a-B₀.₆₉Ca₀.₁₇Al₀.₁₄O₁.₄₁₅; r2SCAN (remark: a learned potential made the glass); zero-frequency dielectric constant: 5.957
a-Si₀.₈₂Al₀.₁₁B₀.₀₇OxNy (N/(N+O) = 0.8); r2SCAN (remark: a learned potential made the glass); zero-frequency dielectric constant: 8.370
amorphous Si94La6 oxynitride with 48% N; r2SCAN (remark: a learned potential made the glass); zero-frequency dielectric constant: 7.258
a-Al₀.₅₆Hf₀.₄₄OxNy (N/(N+O) = 0.45); r2SCAN (remark: a learned potential made the glass); zero-frequency dielectric constant: 15.743
a-Si₀.₅₇B₀.₄₃O₁.₇₈₅; r2SCAN (remark: a learned potential made the glass); zero-frequency dielectric constant: 3.624
a-Zn₀.₇₂Al₀.₂₈O₁.₁₄; r2SCAN (remark: a learned potential made the glass); zero-frequency dielectric constant: 10.764
a-Si₀.₉Al₀.₁OxNy (N/(N+O) = 0.67); r2SCAN (remark: a learned potential made the glass); zero-frequency dielectric constant: 7.583
a-In₁₇Se₈Te₇₅; r2SCAN+rVV10 (remark: a learned potential made the glass); zero-frequency dielectric constant: 39.1